First-principles data

conversion of [Ru(C₂H₇NO)(H₂O)₄]²⁺ to [Ru(C₂H₇NO)₂(H₂O)₂]²⁺ in water with uptake of one C₂H₇NO and loss of 2 H₂O, ligand, in any protonation state: ethanolamine / PBE0-D3(BJ)/SMD//B3LYP-D4 with no outer waters (remark: the same calculation in ωB97M-V/SMD missed its lab check; the method's mean absolute error on like measurements is 10.0 log units) / common logarithm of the equilibrium binding constant at 25 °C 11.9
hydroxylated (111)-oriented slab of bixbyite In₂O₃ with 3.4 bridged OH groups per nm², surface O atom (bonded to 3 In, and to In of the adsorbate; 0.4 Å below the adsorbate-free surface's top heavy atom) beside the adsorbed product of the step O-InMe2* + H2O2 → O-InMe(OMe)* + H2O (earlier: InMe3 binds at O-H and loses Me as CH4), surface coverage 0.56 nm⁻² / r²SCAN+rVV10 (remark: the product may have lower forms) / shortest O–In bond length 2.17 Å / maximum O–In bond length 2.33 Å / d(O–In_ads) 2.08 Å
HfO₂ on InGaZn₄O₇ (both amorphous), O vacancy with added NH (charge +6; 1.6 Å into the amorphous InGaZn4O7 from the interface; nearest its centre are O at 1.7 Å, O at 1.8 Å and H at 1.9 Å) in a stack / PBEsol on HSE06 geometries (remark: atoms' shifts narrowly missed their lab check; one small model of the interface; includes a wider rearrangement of the stack; an unsure alignment; atoms move off their sites; the passivant doesn't stay bonded at the defect) / initial-state shift in the 2p binding energy of one zinc atom caused by the defect centered 2.8 Å away 0.11 eV / initial-state shift in the 1s binding energy of one oxygen atom caused by the defect centered 2.9 Å away -0.04 eV / initial-state shift in the 2p binding energy of one gallium atom caused by the defect centered 3.3 Å away 0.42 eV / initial-state shift in the 1s binding energy of one oxygen atom caused by the defect centered 3.5 Å away 0.11 eV / mean initial-state Zn 2p core-level shift (CLS) in binding energy due to the defect for 2 atoms at 3.7 Å from its centre -0.01 eV / initial-state shift in the 1s binding energy of one oxygen atom caused by the defect centered 3.8 Å away 0.85 eV
H-covered InN(000-1), reaction SiH4(g) + H* → SiH3* + H2(g) (exchange with a surface group; the molecule's H atom bonds to the surface group's H atom, and the rest of the molecule stays on the surface) at a surface N atom, H on three top atoms in four, 1.30 nm² cell / r²SCAN+rVV10 (remark: not checked against measurements) / surface reaction barrier from the adsorbed reactant, E_act 0.79 eV / ΔETS with reactants at infinite separation as reference 0.13 eV / Eb,rev referenced to the adsorbed products 0.65 eV / overall barrier height, largest energy difference between any state and a later, higher one, counting desorption 0.79 eV
GaAs (gallium arsenide), tin–vacancy defect pair (Sn_Ga–V_As), M_tot = 1 μ_B at q = +1, M_tot = 0 μ_B at q = 0, metastable state at q = +1 / HISS (remark: one charge is never the lowest (negative U); one vibration describes it poorly; such values missed their lab check) / Huang-Rhys parameter for charge state +1, from the relaxed geometry of charge state 0 59 / effective phonon frequency ħΩ for charge state +1 in the +1/0 configuration coordinate diagram 10 meV / Huang-Rhys parameter for charge state 0, from the relaxed geometry of charge state +1 45 / effective phonon frequency ħΩ for charge state 0 in the +1/0 configuration coordinate diagram 14 meV / emission FWHM at 0 K for electron capture in charge state +1 0.09 eV / FWHM at 0 K of the luminescence from hole capture by a centre of charge 0 0.11 eV
hydrogen-passivated Si(100)-2×1 surface with one hydrogen atom on each dimer atom, etch step (*Si)2(*SiH)SiH + H2O2(g) → (*Si)(*SiH)SiH(OH) + *Si(OH) (H2O2 breaking the Si-Si back bond; doped with As; As in place of a subsurface Si, two bonds from the site), A_cell = 1.18 nm² / rev-vdW-DF2//r²SCAN+rVV10 (remark: not checked against measurements; a state is metallic, and so sensitive to the k-mesh; for very heavy doping, and the dopant's effect is uncertain by about 0.1 eV; other bonds change too) / E(product) − E(separated reactants) -3.95 eV
P_Si in the vicinity of the HfSiO₄/Si(001) interface, 3.2 Å deep in Si, interface 1, top HfSiO₄/Si(001) interface / DFT-HSE06 (remark: one site in one model; shallow levels aren't counted) / stable defect charge at EF − EV = 0, with EV that of Si 1 e / stable charge q with the Fermi energy at the bottom of the Si conduction band 0.00 e
crystalline GaAlAs₂ (P-4m2) with 3.4×10²⁰ cm⁻³ of Te impurities at 1.56% As-site occupancy, ordered alloy, neutral dopants in a periodic supercell, undoped r2SCAN lattice parameters, without SOC / LAK on r²SCAN geometries (remark: the same calculation in HSE06 missed its lab check) / ΔEBM (pristine host, rigid-band model, equal electron density) 0.184 eV / rigid-band conductivity effective mass of the pure host at the same free-electron density 0.311 m₀ / rigid-band unscreened plasma energy of the pristine host at equal electron density 1.23 eV
uncovered amorphous HfO₂ surface, etch step *HfBr3 + HBr(g) → *HfBr3-Br + H (on 1 O), where Br is shared with Hf and Hf (HBr splitting its H-Br bond; once the site has reacted with 3 HBr), 1.19 nm² slab cell / HSE06-D3(BJ)//r²SCAN+rVV10 (remark: not checked against measurements; a surface atom is also pulled from its site; one patch of a glass that a learned potential made; other bonds change too; the product isn't quite the equation's) / E(product) − E(separated reactants) -1.54 eV
(1̄11)-oriented monoclinic ZrO₂ after surface hydroxylation (4.5 × 10¹⁴ OH/cm² in bridging sites), surface O atom (bonded to 3 Zr, and to Zr of the adsorbate; 0.9 Å below the adsorbate-free surface's top heavy atom) beside the adsorbed product of the step O-H* + O-Zr(C5H5)(NMe2)2* → (O)2Zr(C5H5)(NMe2)* + HNMe2 (earlier: ZrCp(NMe2)3 binds at O-H and loses NMe2 as HNMe2), surface coverage 0.75 nm⁻² / r²SCAN ΔSCF on r²SCAN+rVV10 geometries (remark: its lab check passed, but had no case like this; the product may have lower forms) / O 1s BE (vs. E_vac of the adsorbate-free surface, one-point calibration to experiment) 534.36 eV / O 1s BE shift from the substrate signal -0.30 eV / O 1s BE shift from the substrate line (initial-state part only) -0.15 eV / screening component of the substrate-referenced oxygen 1s binding-energy shift -0.15 eV
amorphous In-Zn oxide (In:Zn = 1:5), O atom (neighbours Zn at 1.97 Å (which has 4 O), Zn at 1.98 Å (4 O), Zn at 2.00 Å (3 O), In at 2.14 Å (5 O); 3.66 Å from the defect) at an O vacancy (charge 0; the missing O was bonded to 1 In and 3 Zn; nearest metals Zn at 1.6 Å, Zn at 1.7 Å, In at 2.2 Å, Zn at 2.6 Å and Zn at 3.1 Å), 1 eV broadening, energy scale calibrated to ZnO's measured peak / LAK with a full core hole on r²SCAN geometries (remark: not checked against measurements; a learned potential made the glass) / oxygen K-edge photoabsorption cross section at peak 1 of 4 0.77 Mb / O K-edge absorption cross section at the 2nd of 4 peaks 0.87 Mb / photoabsorption cross-section σ at the 3rd of 4 O K-edge peaks 0.52 Mb / O K-edge absorption cross section at the 4th of 4 peaks 0.57 Mb
metal-insulator-metal stack (monoclinic HfO₂(001), TaC(001) electrodes), C atom (bonded to 6 Ta at 2.18 to 2.24 Å; 3.1 Å from the defect's centre; 2.2 Å into the electrode from the electrode's outer plane) at a C vacancy (4.4 Å into the electrode from the electrode's outer plane) in a stack / LAK ΔSCF on r²SCAN geometries (remark: atoms' shifts narrowly missed their lab check; one small model of the interface; the stack has a lower, rebuilt form) / C 1s core-electron binding energy (CEBE) from the Fermi level, with one-line calibration to experiment 283.34 eV / C 1s core-electron binding energy (CEBE) minus its mean inside the electrode without the defect 0.31 eV